Simulation summary

CaGeF in R-3m by r²SCAN => vibrational contribution to the free energy at 50 K 36 meV per atom, vibrational contribution to the free energy at 100 K 34 meV per atom, vibrational contribution to the free energy at 200 K 18 meV per atom, vibrational contribution to the free energy at 298 K -7 meV per atom, vibrational contribution to the free energy at 600 K -128 meV per atom, vibrational contribution to the free energy at 1000 K -347 meV per atom